Calculated properties

Q: What does optB86b-vdW give for parallel-stacked bilayer MoSe₂ at the midpoint of the sliding path from AbA BcB to AbA CaC (under a vertical pressure of 1 GPa, sites lettered from the bottom, anions in capitals) (remark: not checked against measurements; sensitive to the choice of valence shells)?
A: The generalised stacking-fault enthalpy measured from the AbA BcB registry is 23.64 meV per unit cell and the vertical separation between the closest atomic planes of neighboring layers is 3.162 angstrom.

Q: What does DD-PBE0 on HSE06 geometries give for interstitial C next to interstitial F in 4H-SiC [P63mc] (4H polytype, charge -2, spin 1/2, about Cs symmetry, nucleus: C with 4 Si at 1.86 to 1.95 Å, 2.74 Å from the atom with the most spin, mean of 2 alike)?
A: The ¹³C isotropic hyperfine parameter a_iso is 11.6 MHz, the b(¹³C) (where A∥ = a + 2b) is 1.49 MHz and the integrated spin magnetization in the atom's Voronoi volume is 0.015 electrons.

Q: What does HSE06 on r²SCAN geometries give for an O atom (bonded to 3 Ga; 2.55 Å from the defect) at interstitial H (charge -1; as H on metal; nearest metals Ga at 1.6 Å, Ga at 2.0 Å, Ga at 2.8 Å, In at 3.2 Å and In at 3.2 Å) in amorphous In-Ga-O with In:Ga = 1:1 (remark: such values missed their lab check; a learned potential made the glass; usually not the lowest form at this charge)?
A: The ¹⁷O C_Q is 4.56 MHz.

Q: What does ωB97M-V/SMD//B3LYP-D4 give for hydrolytic Si–N scission by the acid H₃O⁺(aq) in a Si(OH)₃-NH₂ cluster representing silicon nitride (1 further explicit water, etchant at 1 mol/L, associative path) (remark: this method missed its lab check; with so few waters the separated reactants lie too high, so the etchant seems too reactive)?
A: The ΔGRC relative to isolated reactants (T = 25 °C) is -27.5 kJ/mol, the ΔG‡(TS1) vs. separated reactants (Si–O formation, 25 °C) is -22.6 kJ/mol, the Gibbs free energy of the intermediate (adduct) relative to the separated reactants at 25 °C is -29.8 kJ/mol, the Gibbs free energy of TS2 (Si–N bond cleavage with H transfer) relative to the separated reactants at 25 °C is 6.3 kJ/mol and the Gibbs energy ΔG of the post-reactive complex relative to the reactants at infinite separation (25 °C) is -90.8 kJ/mol.

Q: What does r²SCAN-D4//ωB97X-D3(BJ) give for gaseous ZrCl(OH)3 (name: chlorotrihydroxozirconium) (remark: not checked against measurements; a structure keeps a stray imaginary mode)?
A: The adiabatic ionisation energy is 10.18 eV.

Task: estimate the HSE result for a Si–vacancy defect pair (Si_Ga–V_Ga) in wurtzite gallium mononitride [P6₃mc] (charge -1, spin 1/2, about C1 symmetry, nucleus: N with 3 Ga at 1.92 to 1.93 Å, with the most spin).
Answer: ¹⁴N Fermi contact hyperfine constant 37.4 MHz, nitrogen-14 anisotropic hyperfine parameter (A∥ − a)/2 38.8 MHz, ¹⁴N nuclear quadrupole coupling constant 4.21 MHz, asymmetry parameter of the electric-field-gradient (EFG) tensor 0.04, integrated spin magnetization in the atom's Voronoi volume 0.856 electrons and s-orbital spin population in the atom's PAW sphere 0.024 electrons

Task: estimate the rev-vdW-DF2//r²SCAN+rVV10 result for an inhibitor layer of butyl(dimethylamino)dimethylsilane (bound by SiMe2(nBu)(NMe2) + H* → SiC6H15* + C2H7N) on amorphous HfO₂ with 6.7 OH/nm² (1.19 nm² cell) (remark: r2SCAN+rVV10 missed its lab check on layers' densities and losses; one patch of a glass that a learned potential made).
Answer: number of molecules per unit area at saturation (until sites run out or further molecules gain over 0.7 eV less than the first) 2.5 molecules per nm²

Q: What does DD-PBE0 on HSE06 geometries give for a Si vacancy (V_Si) in zircon-type hafnium(IV) silicate (charge +1, spin 3/2, about Cs symmetry, nucleus: Si with 4 O at 1.63 Å, 3.69 Å from the atom with the most spin) (remark: this charge is never the stable one; a lower, rearranged state exists; the state is in doubt; the ground state is unsure; the isotropic part lacks core polarization)?
A: The isotropic HFCC of ²⁹Si is -7.78 MHz and the silicon-29 dipolar hyperfine coupling constant (A∥ − A_iso)/2 is -0.96 MHz.

Q: What does r²SCAN give for SnO2 (P42/mnm) with F on 3.12% of the O sites (1.7×10²¹ cm⁻³) (periodic array of neutral dopants, at the undoped r2SCAN lattice, site symmetry mm2) (remark: not checked against measurements)?
A: The mean NN distance dNN of F is 2.201 angstrom, the min. NN distance of F is 2.176 angstrom, the largest distance from F to a nearest neighbor is 2.213 angstrom, the F displacement from the substitutional site is 0.01 angstrom and the mean undoped-host bond length at the substitution site is 2.064 angstrom.

Q: What does r²SCAN give for Ru solute in rhenium [P6₃/mmc] (remark: this method missed its lab check on differences between solutes)?
A: The equilibrium activation enthalpy of vacancy-assisted diffusion, with its most stable site as the zero of energy is 5.15 eV.

Task: estimate the r²SCAN result for near-interface trivalent silicon (two N back bonds, one O back bond), Si₂N₂O on Si(001) (3.4 Å into the amorphous Si2N2O from interface 2, total charge 0, reaction: Si-H → bare Si + H on a nearby anion) (remark: one path at one site in one model; not checked against measurements).
Answer: total-energy change from initial to final state 2.62 eV

Q: What does PBEsol on r²SCAN geometries give for vacancy-assisted Ru migration in vanadium(III) nitride [P-6m2] (on N's site, paired with a vacancy of N) (remark: not checked against measurements; an upper bound; a lower path may be missing; activation energies built on it missed their lab check)?
A: The migration barrier within the (001) plane is 3.64 eV.